Simulation summary

solid Y2(C5H4Me)4(OiPr)2, molecular crystal in the P21/c structure, primitive cell of 2 formula units; rev-vdW-DF2; density ρ: 1.435 g/cc; length of the crystallographic unique axis: 12.164 Å
a shorted capacitor of polar (Pca21) ZrO2 (001) between SrO-ended SrVO3(001) electrodes, 8 cation planes thick, cubic perovskite SrVO3 strained to fit the film, abrupt single-domain model, polarization counted from cubic fluorite; r2SCAN+rVV10 (remark: not checked against measurements; the electrode is strained by up to 6.3%; sensitive to spin); D at the film center: 62.1 μC/cm2
coherently strained Pd monolayer on Cu(100); r2SCAN+rVV10 (remark: the added element's arrangement is assumed); d-band center ε_d (top-layer Pd, vs. E_F): -2.25 eV
Ga1 Sb1, Zr substituting for Ga (Zr_Ga); r2SCAN+rVV10 (remark: the spin is unsure); unpaired electron number in the q = +1 state: 0.0; unpaired electron number in the q = 0 state: 1; μ_Zr in the PAW sphere at defect charge state q = 0: 0.45 μB
Al1 N1, Au substituting for Al (Au_Al); r2SCAN meta-GGA; nearest-neighbor Au-N distance (charge state -1): 2.17 Å; magnitude of the Au displacement from its lattice site for defect charge -1: 0.08 Å; nearest-neighbor Au-N distance (charge state -2): 2.21 Å; magnitude of the Au displacement from its lattice site for defect charge -2: 0.22 Å
Ta(NtBu)(NEt2)3 adsorbed on bare cubic TaN(100), distorted, 0.43 intact molecules per nm²; rev-vdW-DF2 (remark: the same calculation in r2SCAN+rVV10 missed its lab check; the thin slab distorts; the surface is metastable, as it has a lower form); E_ad (negative values indicate attraction to the surface): -3.07 eV
ZrO2:Ge (6.25 cat%) in the monoclinic P21/c phase, epitaxially strained to the (001) plane of the polar phase at +2% biaxial strain, in its own lowest-energy orientation, single Zr30Ge2O64 SQS; r2SCAN+rVV10; density ρ: 5.772 g/cc; effective IR-active phonon frequency: 340 cm-1
amorphous InGaZnO_x (In/Ga/Zn molar ratio 1/1/4), O atom (bonded to 4 Zn; 2.90 Å from the defect) at an O vacancy holding one H (charge -1; as H on metal; the missing O was bonded to 4 Zn; nearest metals Zn at 1.9 Å, Zn at 2.1 Å, Zn at 2.1 Å, Zn at 2.8 Å and Zn at 3.0 Å); r2SCAN meta-GGA (remark: such values missed their lab check; a learned potential made the glass; it may ionize in a larger cell; metals trap two of the electrons, and in HSE06 such forms are almost never as stable as charge +1); ¹⁷O quadrupolar coupling constant C_Q: 0.64 MHz; EFG asymmetry parameter η: 0.40
RuO2H + H⁻ channel of DEA to gaseous RuO2H2; ωB97M-V//ωB97X-D3(BJ) (remark: not checked against measurements); thermochemical threshold at 0 K: 2.19 eV
cleavage of the SiH2(NC4H8)–H bond in gas-phase SiH3(NC4H8), ligand: pyrrolidino; ωB97M-V//ωB97X-D3(BJ) (remark: not checked against measurements); bond dissociation energy at 0 K: 3.79 eV
CH3NCH2 on the mixed aluminum/nickel-terminated NiAl (110) surface; detailed balance with unit sticking on rev-vdW-DF2 (remark: this method missed its lab check on binding energies); log10 of the desorption rate constant in s⁻¹ at 200 °C: 6.4; log10 of the desorption rate constant in s⁻¹ at 300 °C: 8.4; log10 of the desorption rate constant in s⁻¹ at 400 °C: 9.7
dehydrated a-SiO2 (strained, exposed Si sites, 1.4 free OH nm⁻²), F atom (bonded to Hf; one of 3 alike) of intact adsorbed HfF4, adsorbed at a surface density of 0.69 × 10¹⁴ per cm²; r2SCAN on r2SCAN+rVV10 geometries (remark: one small patch, and a learned potential made the glass; the surface is metastable, as it has a lower form; partly dissociated, with a bond stretched by over 18%; at best metastable, as a reacted form is lower); net Bader charge of the fluorine atom in the ground state: -0.69 e; Bader atomic charge q(F) in the core-hole final state, hole charge counted: 0.05 e; adsorbate Bader electron gain in the core-hole state (overstates charge transfer): 0.16; spread of the F 1s initial-state shifts across like atoms (highest minus lowest): 0.29 eV
a free-standing (10-10) film of 12 cation layers cut from α (corundum, R-3c) Al2O3, indexed on a 4.8 × 4.8 × 13.0 Å cell, with 9 H2O taken up on each face per 62 Å² cell; r2SCAN+rVV10 (remark: not checked against measurements; some molecules are loosely bound and turn easily; sensitive to the arrangement of H); magnitude of the vacuum-level step across the film: 0.01 eV
β-Si3N4(0001) with 6.0 NH2 and 6.0 NH per nm², etch step (*N)Si(OH)3 + HCOOH(g) → *NH + Si(OCHO)(OH)3(g) (HCOOH breaking the last Si-N back bond; once the site has reacted with 2 H2O), 1.50 nm² cell; transition-state theory on rev-vdW-DF2//r2SCAN+rVV10 (remark: r2SCAN+rVV10 missed its lab check on barriers); log10 of the rate in s⁻¹ at which a free site reacts over the barrier with the gas at 1 Torr, 250 °C: -7.9; log10 of the rate in s⁻¹ at which a free site reacts over the barrier with the gas at 1 Torr, 600 °C: -4.6; log10 of the rate constant (s⁻¹) from the adsorbed state at 25 °C: -15.6; log10 of the rate constant (s⁻¹) from the adsorbed state at 250 °C: -3.8; log10 of the rate constant (s⁻¹) from the adsorbed state at 600 °C: 2.6
vapor-phase NH3 addition to WO2Cl2 producing WO(NH2)(OH)Cl2; r2SCAN-D4//ωB97X-D3(BJ) (remark: not checked against measurements); activation enthalpy at 298 K relative to the separated reactants on the singlet surface: 57.5 kJ/mol
Ru(PF3)5 (g) + 15 HCHO (g) = Ru (s) + 15 CO (g) + 5 PH3 (g) + 15 HF (g); RPBE//rev-vdW-DF2 (remark: this method missed its lab check, putting depositions too far uphill); ZPE-uncorrected reaction energy (electronic energies only): 11.91 eV; reaction free energy at 200 °C with each gas at 1 bar: -3.03 eV; reaction free energy at 300 °C with each gas at 1 bar: -5.80 eV; reaction free energy at 400 °C with each gas at 1 bar: -8.57 eV
TiCl(NH2)2 + Cl⁻ channel of DEA to gaseous TiCl2(NH2)2; PBE0-D3(BJ)//ωB97X-D3(BJ) (remark: not checked against measurements); thermochemical threshold at 0 K: 0.68 eV
a-Ga-Zn-O (cation ratio Ga:Zn = 1:1), O atom (neighbours Ga at 1.81 Å (which has 4 O), Ga at 1.93 Å (5 O), Zn at 1.94 Å (4 O)), quenched structure 2, no defects; LAK ΔSCF on r2SCAN geometries (remark: not checked against measurements; a learned potential made the glass); core-electron binding energy shift ΔCEBE of O 1s from the O mean in the defect-free film: -0.27 eV
Al1 C1 Ta2 (space group P6_3/mmc), Cu at an interstitial site (Cu_i); PBEsol on r2SCAN geometries (remark: not checked against measurements); E_sol(Cu) vs. bulk Cu: 0.69 eV
the gas-phase dissociative ionization e⁻ + Si2H3 → SiH2Si⁺ + H + 2 e⁻, parent molecule: disilenyl radical; r2SCAN-D4//ωB97X-D3(BJ) (remark: not checked against measurements); thermochemical threshold at 0 K: 10.70 eV
amorphous InGaZnO4 of low density (4.75 g/cm³), In atom (bonded to 6 O; 3.32 Å from the defect) at interstitial H (charge -1; as H on metal; nearest metals In at 1.9 Å, Zn at 1.9 Å, In at 2.3 Å, Ga at 3.1 Å and In at 3.3 Å); r2SCAN meta-GGA (remark: not checked against measurements; a learned potential made the glass; usually not the lowest form at this charge; includes a lasting rearrangement of the glass; without the cell's charged background, about 0.2 eV higher per unit of positive charge; with the core hole its sign may differ); In 1s XPS binding energy shift (initial-state approximation) referenced to the mean of all In sites in the defect-free film: -0.15 eV; initial-state In 1s core-level shift (CLS) from the same atom's binding energy in the pristine structure: 0.05 eV
gas-phase dissociative ionization e⁻ + WOF4(OMe2) → WF4(OMe2) + O⁺ + 2 e⁻; B2GP-PLYP-D3(BJ)//ωB97X-D3(BJ) (remark: not checked against measurements); thermochemical threshold at 0 K: 21.30 eV
ordered Hf0.5Zr0.5O2 (space group Pc), vacancy-C pair (V_O–C_O), polar orthorhombic phase, Hf and Zr in alternate (001) planes, charge +1, spin 1/2, on the O site with 2 Hf and 2 Zr at a mean 2.19 Å and the O site with 2 Hf and 2 Zr at a mean 2.19 Å, about C1 symmetry, nucleus: C with 2 Hf at 2.15 to 2.19 Å and 2 Zr at 2.32 to 2.45 Å, part of the defect and with the most spin; r2SCAN on HSE06 geometries (remark: this charge is never the stable one); ∫(ρ↑ − ρ↓) dV over the atom's Voronoi cell: 0.681 electrons
a 6-atom Ni cluster on monolayer WS2, lowest heaped or upright form; r2SCAN+rVV10; closest Ni···Ni contact within the cluster: 2.24 Å; d_min to surface S: 2.09 Å; total Bader charge of the cluster: 0.87 e; cluster-projected net spin moment, Hirshfeld scheme: 4.0 μB; cluster/support interaction energy with the isolated cluster kept at its adsorbed geometry (positive for attraction): 5.59 eV
single Ir atom on freestanding monolayer 1H-TaS2 with an O_S substitutional defect in the upper face, at the first-order saddle point of the penetration path; rev-vdW-DF2; height relative to the layer mid-plane (negative below): 1.01 Å; Bader charge on the Ir atom: -0.13 e; Hirshfeld atomic spin moment, Ir: 0.00 μB; M_tot: 0 μB; minimum Ir–S separation: 2.28 Å; minimum Ir–Ta separation: 2.53 Å
beta-Ga2O3 (space group C2/m), O-Ge pair (O_i–Ge_Ga), most favourable atomic arrangement for each defect charge; HSE06 hybrid DFT (remark: not checked against measurements); lowest eigenvalue of the elastic dipole tensor in charge state +1, with the Fermi level at the VBM (positive for lattice expansion): 2.4 eV; intermediate principal value of the force dipole tensor (elastic dipole, positive for dilation of the crystal) in the +1 charge state, E_F at the valence band top: 8.0 eV; largest principal elastic dipole component, q = +1, Fermi level referenced to and set at the VBM (positive sign for lattice dilation): 15.8 eV
P1 Pt1 Sc1 (space group Pnma), DFT-r2SCAN optimised structure, b_0 < a_0 < c_0; DFT (PBEsol); ballistic conductance per unit area across the (111) plane: 0.0536 ×10¹⁵ S/m²
ferroelectric orthorhombic HfO2, Pd at an interstitial site (Pd_i); r2SCAN with HSE06 band edges (remark: a lower state may be missing); E_ZPL (electron capture, initial charge +1): 3.29 eV; Franck–Condon shift for electron capture at charge +1: 1.38 eV; average vibrational quantum for electron capture by a centre of charge +1: 55 meV; classical electron capture barrier ΔE_b (initial charge +1): 0.67 eV; emission FWHM at room temperature for electron capture in charge state +1: 0.73 eV
gas-phase reaction Al(CH3)Cl2 → AlCl + CH3Cl; CCSD(T)//PBE0-D3(BJ) (remark: the same calculation in ωB97M-V missed its lab check on main-group barriers); enthalpy of activation at 298 K for a single step: 434.9 kJ/mol
thermal atomic layer deposition of Mo on the (110) face of molybdenum from bis(η6-ethylbenzene)molybdenum(0) and then O2, doses: 10 Pa for 2 s then 100 Pa for 10 s, with 5 s purges, PhEt: ethylbenzene; a mean-field microkinetic model on rev-vdW-DF2 (worse than guessing on published processes) (remark: this model missed its lab check; the model has no sink for the precursor's carbon, so any that stays limits growth; saturation is unsure, as dense layers rebuild the surface; self-limited growth); net Mo gain per ALD cycle at a substrate temperature of 400 °C: 1.1 atoms/nm²
S1 Zn1 (space group F-43m), (111) ESF; PBEsol on r2SCAN geometries; electron potential-energy step across the fault, towards the cation face: 0.016 eV
surface reaction SiHOC(CH3)(CHC(CH3)(O))(ads) → acac(ads) + SiH(ads) on CoSi2(111) with Si termination, acac: acetylacetonate; rev-vdW-DF2 (remark: not checked against measurements); ΔE_rxn (species adsorbed separately): 0.43 eV